Relaxed structures from a DFT study of GaSb (F-43m); in uniaxial strain normal to (110)

They can include metastable forms, forms that only their symmetry keeps from distorting, and reference structures, such as a clean host or a free molecule. Many lattices were held, and may come from another functional.

The crystal (GaSb), relaxed in r2SCAN with its uniaxial tensile strain held at 1.2% and no other strain:
{"group": "Imm2", "cell": {"a": 4.338, "b": 4.39, "c": 6.135}, "sites": [["Ga", "2a", 0, 0, 0.9992], ["Sb", "2b", 0, 0.5, 0.7508]]}

The crystal (GaSb), relaxed in r2SCAN with its uniaxial tensile strain held at 3% and no other strain:
{"group": "Imm2", "cell": {"a": 4.338, "b": 4.468, "c": 6.135}, "sites": [["Ga", "2b", 0, 0.5, 0.9981], ["Sb", "2a", 0, 0, 0.7519]]}

The crystal (GaSb), relaxed in r2SCAN with its uniaxial tensile strain held at 6% and no other strain:
{"group": "Imm2", "cell": {"a": 4.338, "b": 4.599, "c": 6.135}, "sites": [["Ga", "2b", 0, 0.5, 0.9965], ["Sb", "2a", 0, 0, 0.7535]]}

The crystal (GaSb), relaxed in r2SCAN with its uniaxial tensile strain held at 9% and no other strain:
{"group": "Imm2", "cell": {"a": 4.338, "b": 4.729, "c": 6.135}, "sites": [["Ga", "2b", 0, 0.5, 0.9954], ["Sb", "2a", 0, 0, 0.7546]]}

The crystal (GaSb), relaxed in r2SCAN with its uniaxial tensile strain held at 12% and no other strain:
{"group": "Imm2", "cell": {"a": 4.338, "b": 4.859, "c": 6.135}, "sites": [["Ga", "2a", 0, 0, 0.9944], ["Sb", "2b", 0, 0.5, 0.7556]]}

The crystal (GaSb), relaxed in r2SCAN with its uniaxial tensile strain held at 15% and no other strain:
{"group": "Imm2", "cell": {"a": 4.338, "b": 4.989, "c": 6.135}, "sites": [["Ga", "2a", 0, 0, 0.9935], ["Sb", "2b", 0, 0.5, 0.7565]]}

The crystal (GaSb), relaxed in r2SCAN with its uniaxial tensile strain held at 18% and no other strain:
{"group": "Imm2", "cell": {"a": 4.338, "b": 5.119, "c": 6.135}, "sites": [["Ga", "2a", 0, 0, 0.993], ["Sb", "2b", 0, 0.5, 0.757]]}

The crystal (GaSb), relaxed in r2SCAN with its uniaxial tensile strain held at 21% and no other strain:
{"group": "Imm2", "cell": {"a": 4.338, "b": 5.249, "c": 6.135}, "sites": [["Ga", "2a", 0, 0, 0.9926], ["Sb", "2b", 0, 0.5, 0.7574]]}

The crystal (GaSb), relaxed in r2SCAN with its uniaxial tensile strain held at 27% and no other strain:
{"group": "Imm2", "cell": {"a": 4.338, "b": 5.51, "c": 6.135}, "sites": [["Ga", "2b", 0, 0.5, 0.9935], ["Sb", "2a", 0, 0, 0.7565]]}

The crystal (GaSb), relaxed in r2SCAN with its uniaxial tensile strain held at 30% and no other strain:
{"group": "Imm2", "cell": {"a": 4.338, "b": 5.64, "c": 6.135}, "sites": [["Ga", "2b", 0, 0.5, 0.9953], ["Sb", "2a", 0, 0, 0.7547]]}

The crystal (GaSb), relaxed in r2SCAN with its uniaxial tensile strain held at 24% and no other strain:
{"group": "Imm2", "cell": {"a": 4.338, "b": 5.379, "c": 6.135}, "sites": [["Ga", "2a", 0, 0, 0.9932], ["Sb", "2b", 0, 0.5, 0.7568]]}

The crystal (GaSb), relaxed in PBEsol with its uniaxial tensile strain held at 1.2% and no other strain:
{"group": "Imm2", "cell": {"a": 4.322, "b": 4.374, "c": 6.113}, "sites": [["Ga", "2b", 0, 0.5, 0.9991], ["Sb", "2a", 0, 0, 0.7509]]}

The crystal (GaSb), relaxed in PBEsol with its uniaxial tensile strain held at 3% and no other strain:
{"group": "Imm2", "cell": {"a": 4.322, "b": 4.452, "c": 6.113}, "sites": [["Ga", "2a", 0, 0, 0.9979], ["Sb", "2b", 0, 0.5, 0.7521]]}

The crystal (GaSb), relaxed in PBEsol with its uniaxial tensile strain held at 6% and no other strain:
{"group": "Imm2", "cell": {"a": 4.322, "b": 4.582, "c": 6.113}, "sites": [["Ga", "2a", 0, 0, 0.9963], ["Sb", "2b", 0, 0.5, 0.7537]]}

The crystal (GaSb), relaxed in PBEsol with its uniaxial tensile strain held at 9% and no other strain:
{"group": "Imm2", "cell": {"a": 4.322, "b": 4.711, "c": 6.113}, "sites": [["Ga", "2a", 0, 0, 0.9947], ["Sb", "2b", 0, 0.5, 0.7553]]}

The crystal (GaSb), relaxed in PBEsol with its uniaxial tensile strain held at 12% and no other strain:
{"group": "Imm2", "cell": {"a": 4.322, "b": 4.841, "c": 6.113}, "sites": [["Ga", "2b", 0, 0.5, 0.9934], ["Sb", "2a", 0, 0, 0.7566]]}

The crystal (GaSb), relaxed in PBEsol with its uniaxial tensile strain held at 15% and no other strain:
{"group": "Imm2", "cell": {"a": 4.322, "b": 4.971, "c": 6.113}, "sites": [["Ga", "2a", 0, 0, 0.9924], ["Sb", "2b", 0, 0.5, 0.7576]]}

The crystal (GaSb), relaxed in PBEsol with its uniaxial tensile strain held at 18% and no other strain:
{"group": "Imm2", "cell": {"a": 4.322, "b": 5.1, "c": 6.113}, "sites": [["Ga", "2a", 0, 0, 0.9916], ["Sb", "2b", 0, 0.5, 0.7584]]}

The crystal (GaSb), relaxed in PBEsol with its uniaxial tensile strain held at 21% and no other strain:
{"group": "Imm2", "cell": {"a": 4.322, "b": 5.23, "c": 6.113}, "sites": [["Ga", "2a", 0, 0, 0.9911], ["Sb", "2b", 0, 0.5, 0.7589]]}

The crystal (GaSb), relaxed in PBEsol with its uniaxial tensile strain held at 24% and no other strain:
{"group": "Imm2", "cell": {"a": 4.322, "b": 5.36, "c": 6.113}, "sites": [["Ga", "2a", 0, 0, 0.9908], ["Sb", "2b", 0, 0.5, 0.7592]]}

The crystal (GaSb), relaxed in PBEsol with its uniaxial tensile strain held at 30% and no other strain:
{"group": "Imm2", "cell": {"a": 4.322, "b": 5.619, "c": 6.113}, "sites": [["Ga", "2a", 0, 0, 0.9933], ["Sb", "2b", 0, 0.5, 0.7567]]}

The crystal (GaSb), relaxed in PBEsol with its uniaxial tensile strain held at 33% and no other strain:
{"group": "Imm2", "cell": {"a": 4.322, "b": 5.749, "c": 6.113}, "sites": [["Ga", "2a", 0, 0, 0.9945], ["Sb", "2b", 0, 0.5, 0.7555]]}

The crystal (GaSb), relaxed in PBEsol with its uniaxial tensile strain held at 27% and no other strain:
{"group": "Imm2", "cell": {"a": 4.322, "b": 5.489, "c": 6.113}, "sites": [["Ga", "2b", 0, 0.5, 0.9922], ["Sb", "2a", 0, 0, 0.7578]]}

The crystal (GaSb), relaxed in RPBE with its uniaxial tensile strain held at 1.2% and no other strain:
{"group": "Imm2", "cell": {"a": 4.443, "b": 4.496, "c": 6.283}, "sites": [["Ga", "2b", 0, 0.5, 0.9992], ["Sb", "2a", 0, 0, 0.7508]]}

The crystal (GaSb), relaxed in RPBE with its uniaxial tensile strain held at 3% and no other strain:
{"group": "Imm2", "cell": {"a": 4.443, "b": 4.576, "c": 6.283}, "sites": [["Ga", "2a", 0, 0, 0.9982], ["Sb", "2b", 0, 0.5, 0.7518]]}

The crystal (GaSb), relaxed in RPBE with its uniaxial tensile strain held at 6% and no other strain:
{"group": "Imm2", "cell": {"a": 4.443, "b": 4.71, "c": 6.283}, "sites": [["Ga", "2a", 0, 0, 0.9968], ["Sb", "2b", 0, 0.5, 0.7532]]}

The crystal (GaSb), relaxed in RPBE with its uniaxial tensile strain held at 9% and no other strain:
{"group": "Imm2", "cell": {"a": 4.443, "b": 4.843, "c": 6.283}, "sites": [["Ga", "2a", 0, 0, 0.9955], ["Sb", "2b", 0, 0.5, 0.7545]]}

The crystal (GaSb), relaxed in RPBE with its uniaxial tensile strain held at 12% and no other strain:
{"group": "Imm2", "cell": {"a": 4.443, "b": 4.976, "c": 6.283}, "sites": [["Ga", "2a", 0, 0, 0.9946], ["Sb", "2b", 0, 0.5, 0.7554]]}

The crystal (GaSb), relaxed in RPBE with its uniaxial tensile strain held at 15% and no other strain:
{"group": "Imm2", "cell": {"a": 4.443, "b": 5.109, "c": 6.283}, "sites": [["Ga", "2a", 0, 0, 0.9941], ["Sb", "2b", 0, 0.5, 0.7559]]}

The crystal (GaSb), relaxed in RPBE with its uniaxial tensile strain held at 18% and no other strain:
{"group": "Imm2", "cell": {"a": 4.443, "b": 5.243, "c": 6.283}, "sites": [["Ga", "2a", 0, 0, 0.9935], ["Sb", "2b", 0, 0.5, 0.7565]]}

The crystal (GaSb), relaxed in RPBE with its uniaxial tensile strain held at 21% and no other strain:
{"group": "Imm2", "cell": {"a": 4.443, "b": 5.376, "c": 6.283}, "sites": [["Ga", "2a", 0, 0, 0.9935], ["Sb", "2b", 0, 0.5, 0.7565]]}

The crystal (GaSb), relaxed in RPBE with its uniaxial tensile strain held at 27% and no other strain:
{"group": "Imm2", "cell": {"a": 4.443, "b": 5.643, "c": 6.283}, "sites": [["Ga", "2a", 0, 0, 0.9957], ["Sb", "2b", 0, 0.5, 0.7543]]}

The crystal (GaSb), relaxed in RPBE with its uniaxial tensile strain held at 30% and no other strain:
{"group": "Imm2", "cell": {"a": 4.443, "b": 5.776, "c": 6.283}, "sites": [["Ga", "2a", 0, 0, 0.9969], ["Sb", "2b", 0, 0.5, 0.7531]]}

The crystal (GaSb), relaxed in RPBE with its uniaxial tensile strain held at 24% and no other strain:
{"group": "Imm2", "cell": {"a": 4.443, "b": 5.509, "c": 6.283}, "sites": [["Ga", "2a", 0, 0, 0.9947], ["Sb", "2b", 0, 0.5, 0.7553]]}
